DFT results

Calculations on a free-standing HfO2 slab (parent phase: tetragonal P42/nmc, orientation: (112), cation layers: 7) (Miller indices referred to a 3.6 × 3.6 × 5.2 Å cell, clean surface) with r²SCAN+rVV10 (remark: not checked against measurements) yield a surface energy per unit area (mean of both faces) of 1.97 J m⁻² and an abs. face-to-face vacuum-level offset of 0.00 eV.
Calculations on the reaction O-Sn(tBu)(NMe2)2* + NH3 → O-Sn(tBu)(NH2)(NMe2)* + HNMe2 (co-reactant's ligand exchange; following O-H* + Sn(tBu)(NMe2)3 → O-Sn(tBu)(NMe2)2* + HNMe2; the grafted Sn is bonded to one O of the surface) on (101) surface of α-cristobalite SiO2 with 4.9 Q³ silanols per nm² (simulation cell of area 1.63 nm²) with r²SCAN+rVV10 yield a TS bond length of the new Sn-N bond of 2.53 Å, a TS bond length of the new H-O bond of 2.47 Å, a TS bond length of the new H-N bond of 1.27 Å, a TS bond length of the scissile N-H bond of 1.02 Å, a TS bond length of the scissile O-H bond of 1.21 Å and a TS bond length of the scissile Sn-N bond of 2.19 Å.